Formula & Space group & Case & Theory & Remark & Result \\
\hline
a 3-atom Pd cluster on bare GaN(10-10) & - & lowest flat-lying form & r2SCAN+rVV10 & - & shortest Pd-Pd distance in the cluster 2.58 Å; shortest bond length to surface N 2.12 Å; Σq_Bader over the cluster atoms 0.00 e; total Hirshfeld spin moment of the cluster 1.6 Bohr magnetons; cluster–support adhesion energy, E$_{adh}$ (gas-phase cluster fixed in the adsorbed geometry as reference, positive for binding) 5.93 eV \\
the gas-phase dissociative ionization e⁻ + AlH2(NMe2) → AlH(NMe2)⁺ + H + 2 e⁻ & - & - & ωB97M-V//ωB97X-D3(BJ) & not checked against measurements & thermochemical threshold at 0 K 10.26 eV \\
a Si vacancy near the interface of SiO2 on Si(001) (model 3) & - & 3.3 Å into the Si from interface 2, at a site bonded to 4 Si & HISS & one site in one model; the defect moves or rebonds away from this site; a nearby site is lower; a lower state of another sort isn't counted; the same calculation in HSE06 missed its lab check & (+1/-2) charge transition level above the Si VBM 1.26 eV \\
interstitial B in the subsurface of Co/Si-terminated CoSi(100) & - & B in its lowest-energy position at 2.15–4.3 Å depth, 1.3 atoms nm⁻² & BEEF-vdW on rescaled rev-vdW-DF2 geometries & the same calculation in rev-vdW-DF2 missed its lab check on pure metals; metastable, as a structure with a displaced host atom lies lower; reference state: run without spin, though it may be magnetic & energy with respect to surface-adsorbed B 1.02 eV \\
amorphous In-Ga-Zn oxide (In:Ga:Zn = 4:1:1) & - & In atom (neighbours O at 2.07, 2.16, 2.18, 2.23 and 2.27 Å; nearest metal In at 3.19 Å; 2.17 Å from the defect) at an O vacancy (charge +1; the missing O was bonded to 4 In; nearest metals In at 2.2 Å, In at 2.2 Å, In at 2.3 Å, In at 2.7 Å and In at 3.8 Å) & HSE06 on r2SCAN geometries & a learned potential made the glass; it may ionize in a larger cell; this form is never the stable one in HSE06 & s-projected atomic spin population (PAW sphere) 0.030 electrons; atomic p spin population (PAW sphere) 0.016 electrons; on-site d spin population (PAW sphere) 0.004 electrons \\
gas-phase reaction CoCp(CO)2 + C6H5OH → Co(OC6H5)(CO)2 + CpH & - & second reactant: a molecular model of a phenolic hydroxyl; surface modeled: an oxidised carbon mask, or a resist & r2SCAN-D4//ωB97X-D3(BJ) & not checked against measurements; the saddle lies below the separated products; part of the path wasn't followed, so the barrier may be higher & singlet TS enthalpy relative to isolated reactants (T = 298 K) 128.5 kJ/mol \\
clean RuAl(110) & - & Cl atom (bonded to Al, and to Ru of the surface; one of 2 alike) of intact adsorbed AlCl3, at a coverage of 1.00/nm² & r2SCAN+rVV10 & at best metastable, as a reacted form is lower & bonded Cl–Al distance 2.19 Å; d(Cl–Ru_surf) 2.60 Å; z coordinate relative to the highest non-hydrogen atom of the slab without adsorbate 2.7 Å \\
amorphous Si3N4 with 4.3 NH2 and 4.3 NH per nm² & - & reaction N-H* + Ti(NMe2)4 → N-Ti(NMe2)3* + HNMe2 (Ti(NMe2)4 = tetrakis(dimethylamido)titanium) at a full inhibitor layer of acetylacetone (enol) (bound by Hacac + NH2* → C5H7O2* + NH3; 3.4 per nm²), less one molecule per cell,, 1.16 nm² cell, gas at 10 Pa & transition-state theory on r2SCAN+rVV10 & not checked against measurements; a higher saddle may lie on the way; from a constrained structure, not a true saddle; its edge-sharing tetrahedra may be unusually reactive; one patch of a glass that a learned potential made; the slab has a lower form; with estimated vibrations & Arrhenius E$_a$ of the reaction from the adsorbed state at 250 °C 2.61 eV; log10 of the prefactor of the reaction from the adsorbed state in s⁻¹ at 250 °C 13.1; log k (base 10, k in s⁻¹) for the surface reaction from the adsorbed state at 250 °C -12.1; base-10 logarithm of the reverse rate coefficient in s⁻¹ at 250 °C 10.1; lg of the reactive collision probability at the surface at 250 °C -27.0 \\
bare CoSi2(111), ending in a Si-Co-Si trilayer & - & surface Si atom (bonded to 3 Co and 2 Si, and to C and Mg of the adsorbate; level with the adsorbate-free surface's top heavy atom) beside intact adsorbed MgCp2, coverage 0.91 per nm² & r2SCAN ΔSCF on r2SCAN+rVV10 geometries & its lab check passed, but had no case like this; partly dissociated, with a bond stretched by over 18% & Si 2p3/2 core-level binding energy (CLBE, Fermi-level reference, aligned to one measured peak) 99.26 eV; Si 2p3/2 core-level shift with respect to the substrate line -0.13 eV; initial-state Si 2p3/2 chemical shift referenced to the substrate signal -0.06 eV; Si 2p3/2 core-level shift from the substrate line (final-state part only) -0.07 eV \\
adsorbate-free Cu(111) surface & - & ordered monolayer of the thiol C12H23F3S (R-SH → RS* + ½ H2, R = 12,12,12-trifluorododecyl), 3.64 molecules/nm², 1 per cell & BEEF-vdW on rev-vdW-DF2 geometries & not checked against measurements; without the metal adatoms that real thiolates bind & reaction energy per molecule relative to the uncoated surface and gas-phase molecules (negative = favorable) -1.40 eV \\
splitting of a free NFCl$_2$ molecule into neutral NFCl and Cl fragments & - & - & ωB97M-V//ωB97X-D3(BJ) & not checked against measurements & bond dissociation energy (BDE) at 0 K 1.52 eV \\
amorphous In2O3 & - & O atom (of a hydroxyl; neighbours In at 2.18 Å (which has 6 O), In at 2.18 Å (5 O), In at 2.57 Å (6 O); H at 0.970 Å; 0.97 Å from the defect) at interstitial H (charge +1; as a hydroxyl; nearest metals In at 2.6 Å, In at 2.6 Å, In at 2.8 Å, In at 2.8 Å and In at 3.5 Å) & DFT (r2SCAN) & such values missed their lab check; a learned potential made the glass & electric quadrupole coupling constant C_Q of the O-17 nucleus -5.94 MHz; quadrupolar asymmetry 0.74 \\
4H-carborundum & P6$_3$mc & complex of F substituting for C and a vacancy on the Si sublattice, 4H polytype, charge 0, spin 1/2, on the hexagonal site of C and the quasi-cubic site of Si, about C1 symmetry, nucleus: Si with 4 C at 1.83 to 1.90 Å, 1.83 Å from the atom with the most spin, the 3rd highest in isotropic coupling's size of 3 such & DD-PBE0 on HSE06 geometries & the isotropic part lacks core polarization & A$_{iso}$(²⁹Si) 24.7 MHz; anisotropic HF interaction constant b for ²⁹Si (defined by A∥ = a + 2b) -1.19 MHz \\
hydroxylated MgO(111), with 13.1 bridging OH per nm² & - & reaction O-H* + InMe3 → O-InMe2* + CH4 (first ligand exchange), simulation box cross-sectional area: 0.91 nm2 & rev-vdW-DF2//r2SCAN+rVV10 & not checked against measurements & reactant E$_{ad}$ (negative for exothermic adsorption) -0.95 eV; reaction energy from separated reactants to separated products -1.28 eV; pre-desorption reaction energy E$_{rxn}$ (vs. separated reactants) -1.43 eV; E$_{des}$ of the gas-phase product 0.15 eV \\
fluorine-doped silicate glass (SiOF) with 7 at% F (Si$_{36}$F$_8$O$_{68}$ supercell) & - & reaction Si-O + NH3 → Si-NH2 + H-O of one molecule with one Si-O bond, at one 1.63 Å bond picked for a low transition state and for a low product, with the attacked Si bonded to 4 O, and the leaving O to 2 Si at an angle of 123° to the bond, at the transition state & r2SCAN+rVV10 & the glass is a bond-switching model & Bader charge on the attacked Si atom 3.22 e; Bader charge of the leaving oxygen -1.56 e; AIM charge on the nitrogen atom from the reactant molecule -1.53 e; partial charge (Bader) on the transferred H 0.58 e \\
gas-phase EI fragmentation pathway MoClBr + e⁻ → MoBr + Cl⁺ + 2e⁻ & - & - & ωB97M-V//ωB97X-D3(BJ) & not checked against measurements & thermochemical threshold at 0 K 16.89 eV \\